{"formula": "monoclinic V₈WMo₄", "sg": "Cm, no. 8", "xc": "r2SCAN", "states at Fermi level with spin-orbit coupling [per eV per atom]": 0.93}